Computed values

Compound	Space group	Theory	Result
Ca$_{4}$AgAuN$_{2}$	No. 38	r²SCAN	EFG asymmetry parameter η at the Ag site 0.27; EFG V$_{zz}$ (Au) -14.4 ×10²¹ V/m²; EFG asymmetry parameter η at the Au site 0.55; modulus of the gold nuclear quadrupole coupling e²Qq/h 190 MHz; highest Au NQR frequency 99.7 MHz
LiNiIrF$_{6}$	No. 102	r2SCAN+U	EFG asymmetry parameter η at the Li site 0.35; EFG asymmetry parameter η at the Ni site 0.40